compound, space group, system, functional, remark, formation enthalpy [eV]
SnPtS2Te2, No. 6, "neutral native S interstitial (S_i), 24-atom cell, from the pure elements", rev-vdW-DF2, doubtful: it includes the strain energy of another functional's geometry, 1.22